Compound, Space group, System, Functional, Remark, Substitutional energy [eV]
titanium iridium oxide TiIrO4, Pmmm, "fluorine at the oxygen position (next to 1 Ir and 2 Ti), site fraction 1/16", SevenNet-l3i5 (machine-learned potential), -, -0.80
AlGa2AsSb2, Imm2, "silicon at the aluminum position, site fraction 1/5", MS2, doubtful: it includes the strain energy of another functional's geometry, 2.03
4Hc-TaSe2, P63mc, "chlorine at the selenium position (site 2 of 4), site fraction 1/24", rev-vdW-DF2, doubtful: it includes the strain energy of another functional's geometry, -0.96
ordered W0.5Mo0.5SeTe, P-6m2, "tantalum at the molybdenum position, site fraction 1/4", GGA-PBE, doubtful: it includes the strain energy of another functional's geometry, 0.09
BP, I-4m2, "germanium at the boron position, (001)-oriented, in-plane biaxial strain of +1.5%, 1 of 16 sites doped", r²SCAN, -, 2.86
ruthenium cobalt silicide Ru2Co3Si5, P4/mmm, "gallium at the cobalt position (14-fold site), site fraction 1/12", r2SCAN+rVV10, doubtful: it includes the strain energy of another functional's geometry, 2.96
Mo2SSe2Te, P3m1, "P substituting for Te, 1 in 4", PBE+D3(BJ), -, 0.21
ordered Cd0.5Hg0.5S0.5Se0.5, P3m1, "iodine at the selenium position, site fraction 1/9", GGA-PBEsol, -, 0.17
Co3NiSi8, Pm-3m, "As substituting for Si, 1 in 16", WC, doubtful: it includes the strain energy of another functional's geometry, 0.87
Ge5Si7, P1, "Sb substituting for Ge (site 5 of 5), 1 in 10", MACE-MPA-0 (machine-learned potential), -, 0.52
Zr2CSe, R-3m, "hafnium at the zirconium position, site fraction 1/14", GGA-PBE, -, 0.01
Pd-In compound Pd2In3, P-3m1, "zinc at the indium position (11-fold site), site fraction 1/18", PET-MAD-S 1.6 (machine-learned potential), -, 0.32
yttrium fluoride YF3, Pm-3m, "hafnium at the yttrium position, site fraction 1/8", PET-OMat-S (machine-learned potential), -, 2.58
barium zirconium tin oxide Ba2ZrSnO6, P4/mmm, "bismuth at the zirconium position, site fraction 1/4", GGA-PBEsol, doubtful, 8.28
1T-SnSe2, -, "antimony at the tin position, site fraction 1/9", SevenNet-l3i5+D3(BJ) (machine-learned potential), -, 0.62
Al4PAs2Sb, Pm, "Te substituting for Sb, 1 in 4", GGA-PBEsol, -, 0.33